Computed values

* BaNiSn₃ (I4mm, #107), -2% biaxial strain in the (001) plane: PET-OMAD-S (machine-learned potential) (remark: without LO-TO splitting) highest optical phonon frequency at Γ 207 cm⁻¹
* VW₂ (C2/m, #12): PET-OMat-S (machine-learned potential) (remark: without LO-TO splitting) highest optical phonon frequency at Γ 282 cm⁻¹
* ordered Cs₀.₂₅Rb₀.₂₅Li₀.₅I (Imm2, #44), +2% biaxial strain in the (100) plane, other dimensions held: LDA computed band-gap energy 3.38 eV
* Na2InAlSe2S2 (C2): PET-OMAD-S (machine-learned potential) Hill shear modulus 8.08 GPa, isotropic Young's modulus in the Voigt–Reuss–Hill (VRH) scheme 22.00 GPa, highest Γ-point phonon frequency of the simulation cell 437.2 cm⁻¹, Na₂InAlSe₄–Na₂InAlS₄ mixing energy (I-4 endmembers as reference) 2.069 meV atom⁻¹, Poisson's ratio (Voigt–Reuss–Hill average) 0.361, longitudinal wave velocity of the polycrystalline aggregate 3.360 km/s
* BCK (P-6m2, #187): PBEsol Hill shear modulus 100.1 GPa, isotropic Young's modulus in the Voigt–Reuss–Hill (VRH) scheme 237.2 GPa, elastic modulus C11 390.3 GPa, elastic modulus C12 67.80 GPa, elastic modulus C13 -0.21 GPa, elastic modulus C33 257.3 GPa
* c-BN, -1% biaxial strain in the (111) plane: HSE06 computed band-gap energy 5.91 eV [lab value: unstrained BN (cubic, F-43m): band gap 6.0 eV (uncertainty 0.5 eV, X-ray emission spectra)]
* CuNiSi₂Zr (I-4m2, #119), +2.4% uniaxial strain along [100]: HISS computed band-gap energy 0.00 eV
* ordered Sr₂.₅Ca₀.₅Ag₂Li (C2/m, #12): PET-OMat-S (machine-learned potential) (remark: without LO-TO splitting) highest optical phonon frequency at Γ 259 cm⁻¹
* CdP₄STl₄ (R3m, #160), at 0.5 GPa: SevenNet-l3i5 (machine-learned potential) (remark: without LO-TO splitting) highest optical phonon frequency at Γ 308 cm⁻¹
* AsTe₂ (C2/m, #12): PBEsol (remark: without LO-TO splitting) highest optical phonon frequency at Γ 199 cm⁻¹
* Fe3Rh (Pm-3m): PBEsol (remark: not the ground state) DOS near E_F (about ±0.2 eV) 1.587 states/eV per atom, avg. Fermi velocity v_F 3.164 10⁵ m/s, spin polarization P close to the Fermi level 12.78 %, largest single-site spin moment (m_max) 1.061 μ_B
* As₄C₅ (R3c, #161): rVV10 B_0 9 GPa
* ordered Ba₀.₅Sr₀.₅BiBS₄ (Cm, #8): PET-MAD-S 1.6 (machine-learned potential) formation energy -1.12 eV atom⁻¹
* Ba₂HfS₄ (I4/mmm, #139), -2.25% biaxial strain in the (001) plane: LDA atomic volume 25.1 Å³/atom
* CsLuO2 (P63/mmc): PBEsol B_0 92 GPa
* magnesiocoulsonite (MgO₄V₂), -0.8% uniaxial strain along [001]: MS-B86bl (remark: not the ground state) magnetic moment per atom 0.57 Bohr magnetons per atom
* AgI₄Li₂Na (I-42m, #121): MACE-MPA-0 (machine-learned potential) atomic volume 37.4 Å³/atom
* GeHfO₄ (Cmmm, #65): MS2 hole eff. mass (directional harmonic avg.) 1.695 m0
* ordered Au₄Sn₀.₅Si₀.₅ (P-42m, #111): r2SCAN DOS near E_F (about ±0.4 eV) 0.174 states/eV per atom, highest Γ-point phonon frequency of the simulation cell 315.7 cm⁻¹
* cubic CaSiO3 perovskite (Pm-3m), +4.5% biaxial strain in the (110) plane: LDA (remark: without LO-TO splitting) highest optical phonon frequency at Γ 727 cm⁻¹
* C₃Cd₂ (C2/m, #12): HSE06 lowest Γ-point phonon frequency excluding acoustic modes (imaginary reported as negative) 42.26 cm⁻¹
* beta-HfMo2O8 (C2/c), -1% biaxial strain in the (001) plane: HSE06 computed min. direct gap 4.549 eV, strain energy E_s 1.631 meV atom⁻¹, average in-plane stress (σ_xx + σ_yy)/2 (tensile > 0) -2.119 GPa
* GaPtScY (Amm2, #38): r2SCAN formation energy -1.01 eV atom⁻¹
* ordered In₀.₂₅Ga₀.₇₅Te₀.₅Se₀.₅ (R3m, #160), +1% biaxial strain in the (0001) plane: SCAN+rVV10 computed band-gap energy 0.27 eV
* CoNiPd₁₀ (I4/mmm, #139): PBEsol lowest Γ-point phonon frequency excluding acoustic modes (imaginary reported as negative) 77.25 cm⁻¹
* HgTl2PbCl4 (C2/m), -1% biaxial strain in the (100) plane: PBEsol (remark: without LO-TO splitting) highest optical phonon frequency at Γ 199 cm⁻¹
* AgCuLaZn₃ (P-6m2, #187): PET-MAD-S 1.6 (machine-learned potential) Hill shear modulus 37.12 GPa, isotropic Young's modulus in the Voigt–Reuss–Hill (VRH) scheme 97.26 GPa, elastic modulus C11 127.3 GPa, elastic modulus C12 59.70 GPa, elastic modulus C13 64.73 GPa, elastic modulus C33 136.2 GPa
* BiNa₃S₄ (I-43m, #217): PBEsol (remark: without LO-TO splitting) highest optical phonon frequency at Γ 321 cm⁻¹
* CaCl₄Ge (C2/m, #12): r²SCAN+rVV10 atomic volume 26.5 Å³/atom
* GeInS₃ (P-31m, #162): r²SCAN+D3(BJ) lowest Γ-point phonon frequency excluding acoustic modes (imaginary reported as negative) 58.02 cm⁻¹
* ordered Ga₀.₅Al₀.₅Sb (R3m, #160): r2SCAN formation energy -0.24 eV atom⁻¹
* Mg5ZnO6 (P4/mmm): PBEsol lowest Γ-point phonon frequency excluding acoustic modes (imaginary reported as negative) 120.8 cm⁻¹, directionally averaged lattice thermal conductivity κ_L at room temperature 20.45 W/(m K), κ_L (⊥ c, 300 K) 23.77 W/(m K), phonon thermal conductivity along the c-axis at room temperature 13.82 W/(m K), directionally averaged lattice thermal conductivity at room temperature without isotope scattering 21.46 W/(m K)